Computed values

Within r²SCAN on r²SCAN+rVV10 geometries, a surface Al atom (bonded to 3 O and F, and to F of the adsorbate; 3.0 Å below the adsorbate-free surface's top heavy atom) beside reacted HF (split into F (on Al) and H (on O)) on amorphous Al2O3 with 7.2 F atoms/nm² (adsorbed at an areal density of 0.90/nm²) (remark: one small patch, and a learned potential made the glass; the surface is metastable, as it has a lower form; other products may be lower) is found to have a Bader charge of Al (ground state) of 2.52 e and a Bader charge of Al (with the core hole, counting its charge) of 3.02 e.